Simulation summary

* underdense amorphous InGaZnO4 of density 5.53 g/cm³, O atom (bonded to 1 In and 2 Ga; 3.45 Å from the defect) at an O vacancy holding one H (charge +1; as H on metal; the missing O was bonded to 2 In, 1 Ga and 1 Zn; nearest metals Ga at 1.8 Å, In at 2.2 Å, In at 2.6 Å, Zn at 3.6 Å and Zn at 3.7 Å): LAK on r2SCAN geometries (remark: such values missed their lab check; a learned potential made the glass; includes a lasting rearrangement of the glass) C_Q (e²qQ/h) of ¹⁷O 4.15 MHz